Simulation summary

TeSe$_{2}$O$_{6}$ (001) (No. 14) | HSE06, as a correction to r2SCAN+rVV10 (remark: the crystal distorts in a learned potential) | HSE06-calculated ionization energy (IE): 6.33 eV | HSE06 electron affinity: 3.58 eV
K2CuP (Cmcm), (110) surface, slab: large | the study of adsorption in HSE06 (starting from r2SCAN's structures) (remark: at this coverage) | DFT-HSE06 adsorption energy of atomic hydrogen: -0.02 eV
Mn$_{2}$P$_{5}$O$_{16}$ (No. 13) | r2SCAN | elongation of the Wulff shape: 1.01 | flatness of the minimum-surface-energy crystal shape: 1.14 | area fraction of the dominant facet family in the Wulff shape: 42 % | average surface energy γ$_{avg}$ of the Wulff particle: 0.617 J m⁻² | 5 nm particle formation energy: -2.168 eV per atom | ECS sphericity: 0.88
ordered GeTe$_{0.25}$Se$_{0.75}$ (No. 160) | HSE06 | computed band gap: 0.37 eV
LuCu$_{6}$O$_{8}$ (No. 225) | r2SCAN+U+rVV10 | density: 5.86 g/cm³ | formation energy ΔE$_{cp}$ relative to the most competing phases: 87 meV per atom
ZnAl35As36 (P-3m1), no spin | r2SCAN | formation energy per atom: -0.30 eV per atom
ordered Mg$_{0.75}$Zn$_{0.25}$S (No. 31), neutral vacancy on the S sublattice (V$_{\mathrm{S}}$) | r2SCAN | vacancy-induced change in total magnetic moment: 0.00 μB
TaW (Fd-3m), (331) surface | r2SCAN | WF: 4.30 eV